DFT results

PBE0-D3(BJ)//ωB97X-D3(BJ) gives the gas-phase dissociative ionization e⁻ + Ti(vinyl)Cl3 → TiCl3⁺ + C2H3 + 2 e⁻ (remark: not checked against measurements) a thermodynamic energy threshold E_thr at 0 K of 11.45 eV.